First-principles data

crystal, symmetry, system, method, remark, result
Ba3La, "Cmmm, No. 65", -, HISS, -, DOS near E_F (about ±0.2 eV) 1.066 states/eV per atom; Hill-averaged shear modulus G_H 7.20 GPa; modulus of elasticity (Hill average) 17.92 GPa; polycrystalline Poisson's ratio ν (Hill average) 0.245; polycrystalline longitudinal sound velocity 2.320 km/s; polycrystalline transverse sound velocity 1.348 km/s
In2Ga3P3Te2Se, "Pmm2, No. 25", -, r²SCAN, -, average distance from Te to its 2 nearest neighbors 2.712 Å
LuMoO4Br, P-1, -, PET-OMAD-S (machine-learned potential), -, V/N 17 Å³ per atom
Ti2NbZn3, P4/mmm, -, SevenNet-0 (machine-learned potential), -, C11 150.9 GPa; C12 151.0 GPa; C13 132.4 GPa; C33 191.2 GPa; C44 56.52 GPa
AsOF, "Pna2_1, No. 33", uniaxially strained by +2% along [001], rVV10, doubtful: it relaxed to a cell whose proportions differ from the given one's by over 8%, softest optical mode frequency at q = 0 (negative if unstable) 55.48 cm-1
AgPbTeF, "P4/nmm, No. 129", 3 GPa, r²SCAN, -, relative volume variation -4.752 %
KCdSbI5Br, "P1, No. 1", -, GGA-PBEsol, -, formation energy -0.9 eV atom⁻¹
In6PAs3Sb2, P3m1, -, GGA-PBEsol, -, V/N 30 Å³ per atom